{"formula": "aqueous half-reaction [Co(NH3)5(H2O)]³⁺ + e⁻ ⇌ [Co(NH3)5(H2O)]²⁺", "xc": "PBE0-D3(BJ)/SMD//B3LYP-D4 with no outer waters and a literature proton hydration energy", "remark": "the same calculation in ωB97M-V/SMD missed its lab check; the method's mean absolute error on like measurements is 0.38 V", "E°_red (vs. SHE) [V]": 0.90}